Calculated properties

Crystal; Space group; Case; Method; Result
bytízite (Cu3SbSe3); -; point defect H_i; the study of a defect (r²SCAN, against HSE06's band edges); defect formation energy E_f (EF at midgap, most favorable chemical potentials) 1.53 eV
β-GaAlO3; -; point defect H_i; the study of a defect (r²SCAN, against HSE06's band edges); defect formation energy E_f (EF at midgap, most favorable chemical potentials) 0.64 eV
La4V3O12(PO4); #1; point defect H_i; the study of a defect (r²SCAN, against HSE06's band edges); defect formation energy E_f (EF at midgap, most favorable chemical potentials) 0.30 eV
La2Pd3O9; #197; point defect N_O; the study of a defect (r²SCAN, against HSE06's band edges); defect formation energy E_f (EF at midgap, most favorable chemical potentials) 3.76 eV
HgMoTe2; #194; point defect H_i; the study of a defect (r²SCAN+rVV10, against HSE06's band edges); defect formation energy E_f (EF at midgap, most favorable chemical potentials) 1.05 eV
Ag2CdSiSeS3; #8; point defect P_S; the study of a defect (r²SCAN, against HSE06's band edges); defect formation energy E_f (EF at midgap, most favorable chemical potentials) 1.00 eV
perovskite strontium hafnium sulfide; -; point defect Sc_Hf; the study of a defect (r²SCAN, against HSE06's band edges); defect formation energy E_f (EF at midgap, most favorable chemical potentials) 0.22 eV
ZnBeO2; P41212; interstitial Au; the study of a defect (r²SCAN, against HSE06's band edges); "defect formation energy E_f (EF at midgap, most favorable chemical potentials) 4.83 eV; formation energy of interstitial Au at mid-gap, referenced to elemental Au 4.83 eV"
antifluorite Rb2O; Fm-3m; N on O's site; the study of a defect (r²SCAN, against HSE06's band edges); defect formation energy E_f (EF at midgap, most favorable chemical potentials) 3.03 eV
RbKPbSnBr2Cl4; P21/m; S on Cl's site; the study of a defect (r²SCAN+rVV10, against HSE06's band edges, with one trapped carrier's self-interaction removed); defect formation energy E_f (EF at midgap, most favorable chemical potentials) 0.41 eV
indium(I) iodide; #225; point defect H_i; the study of a defect (r²SCAN, against HSE06's band edges); defect formation energy E_f (EF at midgap, most favorable chemical potentials) 1.39 eV
silver iodide; #62; point defect H_i; the study of a defect (r²SCAN, against HSE06's band edges); defect formation energy E_f (EF at midgap, most favorable chemical potentials) 2.10 eV
Cs3LiCu2Te2S; #63; point defect Ni_Cu; the study of a defect (r²SCAN, against HSE06's band edges); defect formation energy E_f (EF at midgap, most favorable chemical potentials) 0.68 eV
NaGaSiO4; #146; point defect H_i; the study of a defect (r²SCAN, against HSE06's band edges); defect formation energy E_f (EF at midgap, most favorable chemical potentials) 0.68 eV
chalcopyrite CuBSe2; -; point defect H_i; the study of a defect (r²SCAN, against HSE06's band edges); defect formation energy E_f (EF at midgap, most favorable chemical potentials) 1.40 eV
LiZn2AlS4; #7; point defect P_S; the study of a defect (r²SCAN+rVV10, against HSE06's band edges); defect formation energy E_f (EF at midgap, most favorable chemical potentials) 1.04 eV